Computed values

Sn4Ag (P4/nbm, no. 125) by r2SCAN → heat of formation 0.15 eV atom⁻¹
Ni8SiP2 (Immm, no. 71) by r2SCAN → NN Ni–P separation 2.25 Å, NN Ni–Si separation 2.31 Å